| Crystal | Case | Theory | Remark | Ionisation constant pKa at 25 °C |
|---|---|---|---|---|
| aqueous equilibrium [Cu(C10H12N2O8)]²⁻ + H2O ⇌ [Cu(C10H12N2O8)(OH)]³⁻ + H⁺ | ligand, in any protonation state: ethylenediaminetetraacetate | ωB97M-V/C-PCM//B3LYP-D4 with no outer waters and a literature proton hydration energy | the same calculation in ωB97M-V/SMD missed its lab check | 22.0 |
| aqueous reaction [Sc(NH2OH)(H2O)6]3+ ⇄ [Sc(NH2O)(H2O)5]2+ + H2O + H+ | ligand, in any protonation state: hydroxylamine | ωB97M-V/SMD//B3LYP-D4 with 12 explicit outer waters plus a DLPNO-CCSD(T) correction found without them | the same calculation in ωB97M-V/SMD missed its lab check; the method's mean absolute error on like measurements is 1.9 log units; a structure keeps a stray imaginary mode | 2.6 |
| loss of H⁺ and H2O from the neutral complex [Ti(C3H3O4)2(OH)2(H2O)] to form [Ti(C3H2O4)2(OH)(H2O)]⁻ in water | ligand, in any protonation state: malonate | PBE0-D3(BJ)/SMD//B3LYP-D4 with no outer waters and a literature proton hydration energy | the same calculation in ωB97M-V/SMD missed its lab check; the method's mean absolute error on like measurements is 4.1 log units | -3.4 |
| H⁺ release from aqueous [Mn(C4H5O6)(H2O)4]⁺ with elimination of H2O to form dissolved [Mn(C4H4O6)(H2O)3] | ligand, in any protonation state: L-tartrate | r²SCAN-D4/SMD//B3LYP-D4 with no outer waters and a literature proton hydration energy | the same calculation in ωB97M-V/SMD missed its lab check; the method's mean absolute error on like measurements is 4.0 log units | 0.1 |
| aqueous-phase conversion of [Sr(C2H4NO2)(H2O)7]⁺ to [Sr(C2H4NO2)(OH)(H2O)6] with release of H⁺ | ligand, in any protonation state: glycinate | r²SCAN-D4/SMD//B3LYP-D4 with 12 explicit outer waters | the same calculation in ωB97M-V/SMD missed its lab check; the method's mean absolute error on like measurements is 2.6 log units | 6.1 |
| dissociation of aqueous [Pb(C2O4)(H2O)3] into H⁺ and [Pb(C2O4)(OH)(H2O)2]⁻ | ligand, in any protonation state: oxalate | r²SCAN-D4/SMD//B3LYP-D4 with 12 explicit outer waters | the same calculation in ωB97M-V/SMD missed its lab check; the method's mean absolute error on like measurements is 2.6 log units | 5.9 |
| dissociation of aqueous [Cr(CH3N5)(OH)(H2O)4]²⁺ into [Cr(CH3N5)(OH)2(H2O)3]⁺ and H⁺ | ligand, in any protonation state: 5-aminotetrazolate | PBE0-D3(BJ)/SMD//B3LYP-D4 with 12 explicit outer waters | the same calculation in ωB97M-V/SMD missed its lab check; the method's mean absolute error on like measurements is 2.2 log units | 5.9 |
| dissociation of aqueous [Au(C5H7O2)(H2O)] into H⁺ and [Au(C5H7O2)(OH)]⁻ | ligand, in any protonation state: acetylacetonate | r²SCAN-D4/SMD//B3LYP-D4 with no outer waters and a literature proton hydration energy | the same calculation in ωB97M-V/SMD missed its lab check; the method's mean absolute error on like measurements is 4.0 log units | 6.9 |
| H⁺ release from aqueous [ScCl2(H2O)5]⁺ with elimination of H2O to form dissolved [ScCl2(OH)(H2O)3] | - | DLPNO-CCSD(T)/CBS//B3LYP-D4 plus ωB97M-V/SMD solvation with no outer waters and a literature proton hydration energy | the same calculation in ωB97M-V/SMD missed its lab check; the method's mean absolute error on like measurements is 4.4 log units | 0.8 |
| the aqueous equilibrium [Sr(C2H7O7P2)(H2O)7]⁺ ⇌ [Sr(C2H6O7P2)(H2O)5] + 2 H2O + H⁺ | ligand, in any protonation state: 1-hydroxyethane-1,1-diphosphonate | r²SCAN-D4/SMD//B3LYP-D4 with no outer waters and a literature proton hydration energy | the same calculation in ωB97M-V/SMD missed its lab check; the method's mean absolute error on like measurements is 4.0 log units | -3.5 |
| aqueous-phase conversion of [Mg(H3SiO4)(H2O)5]⁺ to [Mg(H3SiO4)(OH)(H2O)4] with release of H⁺ | ligand, in any protonation state: silicate | ωB97M-V/C-PCM//B3LYP-D4 with no outer waters and a literature proton hydration energy | the same calculation in ωB97M-V/SMD missed its lab check | 11.4 |
| reaction [Ru(C2H8N2)2(H2O)2]³⁺ ⇌ [Ru(C2H8N2)2(OH)(H2O)]²⁺ + H⁺ in aqueous solution | ligand, in any protonation state: ethylenediamine | r²SCAN-D4/SMD//B3LYP-D4 with no outer waters and a literature proton hydration energy | the same calculation in ωB97M-V/SMD missed its lab check; the method's mean absolute error on like measurements is 4.0 log units | -2.2 |